With r2SCAN, we obtain for TiPd$_8$Zn$_2$ (space group C2/m) a Ti 3d orbital occupancy per atom of 2.6, a mean energy of the filled titanium 3d states measured from the Fermi level of -2.69 eV, a Pd 4d orbital occupancy per atom of 9.4, a mean energy of the filled palladium 4d states measured from the Fermi level of -2.95 eV, a Zn 3d orbital occupancy per atom of 10 and a mean energy of the filled zinc 3d states measured from the Fermi level of -7.25 eV.
With HSE06, we obtain for BaV$_2$O$_6$ (space group P$\bar{3}$1m) a calculated energy gap of 2.85 eV.